Calculated properties

According to HSE06 hybrid DFT, the (100) surface of SrScSn (P4/nmm) (7.2 Å film) (remark: doubtful: it includes the strain energy of another functional's geometry) has a γ_surf of 0.90 J m⁻².

According to GGA-PBEsol, the (001) face of SrAuP (P213) (t_film = 9.8 Å) has a γ_surf of 0.81 J m⁻².